- ZnSiAs₂ (I4̄2d), using the SnSiAs₂ cell parameters: WC average DOS within approximately ±0.2 eV of the Fermi level 0.245 states/eV per atom
- Mg2La3Sn (Cmmm), +2.4% uniaxial strain along [010], other dimensions held: HSE06 average DOS within approximately ±0.2 eV of the Fermi level 0.725 states/eV per atom
- LuMn₂Sn₂ (I4/mmm): PBEsol (remark: not the ground state) average DOS within approximately ±0.2 eV of the Fermi level 1.018 states/eV per atom, maximum site-projected spin moment 3.111 μB
- RuAgCo (P3m1), using the RuIrCo cell parameters: TM average DOS within approximately ±0.2 eV of the Fermi level 0.832 states/eV per atom, spin polarization near the Fermi level -19.63 %, maximum site-projected spin moment 1.767 μB